Simulation summary

Formula & Space group & Functional & Formation energy [eV per atom] \\
\hline
RhNi2Y3Sb3 & I-4m2, tetragonal & r2SCAN & -1.0 \\
TlCO3 & Cmcm, orthorhombic & PBEsol & -1.1 \\
AlGaBeGeN4 & Pc, monoclinic & r2SCAN & -0.9 \\
NiYF5 & C2/c, monoclinic & r2SCAN+U & -3.5 \\
HfTiBC & Cmcm & r2SCAN & -1.0 \\
K2BaO4 & C2/m, monoclinic & HSE06 & -1.4 \\
GdNaCs2H4F2 & I4/mmm, tetragonal & r2SCAN+rVV10 & -1.4 \\
BiLa2 & I4/mmm, tetragonal & r2SCAN+rVV10 & -0.9 \\
Cu & Fm-3m & r2SCAN & 0.0 \\
LiSr8In14SbSe16S16 & Pm & HSEsol & -1.2 \\
SrSn3P4O16 & P21, monoclinic & PBEsol & -2.2 \\
TiAl2Ge & Pmma & r2SCAN & -0.3 \\